Simulation summary

compound  symmetry  case  theory  remark  result
Ge2SiN4  P21/m  (10-2) surface  r²SCAN  -  surface energy σ 1.93 J/m²
CuAlSn2As4  I-4  -  HSE06  -  theoretical E<sub>g</sub>^dir 0.61 eV; theoretical E<sub>g</sub>^SOC 0.51 eV
chalcopyrite GaAlAs2  I-42d  -  derived from a search for surface states (r2SCAN)  may differ on a face or cut of like energy  fraction of the bulk semilocal band gap retained at the surface 73 %
Rb<sub>3</sub>SSe<sub>3</sub>V(001) slab  Pnma  slab: large  the study of adsorption in HSE06+D4 (starting from r2SCAN+rVV10's structures)  -  H* adsorption energy ΔE<sub>ads</sub> (hybrid DFT, HSE06+D4) -0.16 eV
C<sub>7</sub>Sc<sub>6</sub>Ta<sub>2</sub>  Fm-3m  -  LDA  the magnetic order is undecided  total magnetic moment per atom 0.05 μ_B/atom
NaAlSi  P4/nmm  -  r²SCAN  -  ΔH<sub>f</sub> -0.15 eV per atom
HfRu<sub>4</sub>Sc<sub>2</sub>Ta(12-38) slab  R-3m  -  r²SCAN  -  workfunction 3.60 eV
BrIn<sub>15</sub>MnSe<sub>16</sub>Te<sub>7</sub>  Cm  -  r2SCAN+rVV10  the magnetic order is undecided  maximum atomic magnetic moment μ<sub>max</sub> 4.27 μB; saturation magnetisation μ_0M_s 0.04 T; energy gain of the FM state over the most stable alternative spin configuration 0.0 meV per magnetic atom
Al<sub>2</sub>P<sub>4</sub>SiZn  I-42m  -  r²SCAN  -  G 55 GPa; Young's modulus of elasticity 137 GPa
Ba<sub>24</sub>F<sub>24</sub>HN<sub>7</sub>  Cm  -  r2SCANh  -  average volume per atom 22.9 Å³/atom
Ge<sub>2</sub>Ni<sub>3</sub>Sb  Cmcm  -  r²SCAN  -  average volume per atom 14.9 Å³/atom
Al<sub>2</sub>Fe<sub>4</sub>TiW  I4<sub>1</sub>/amd  -  r²SCAN  -  ρ<sub>calc</sub> 8.76 g/cm³; ΔE vs. competing phases -1 meV/atom; E<sub>coh</sub> 5.05 eV per atom
Ta6In3C4  P-6m2  -  PBEsol  -  average volume per atom 14.6 Å³/atom
F<sub>20</sub>Nb<sub>6</sub>Sr<sub>3</sub>  P-3c1  neutral niobium vacancy defect (Vac<sub>Nb</sub>), Nb-rich  r²SCAN  -  formation energy E<sub>f</sub> 1.96 eV
Ca<sub>23</sub>O<sub>48</sub>PoW<sub>7</sub>Zr  P-1  -  r2SCANh  -  ΔH<sub>f</sub> -2.99 eV per atom
C<sub>2</sub>K<sub>2</sub>O<sub>4</sub>  Pbam  -  derived from HSE06, and from the study of self-trapping (r2SCAN+rVV10, with the carrier's self-interaction removed), with any spin-orbit correction  -  theoretical E<sub>g</sub> (incl. any SOC shift) − STH level depth 1.25 eV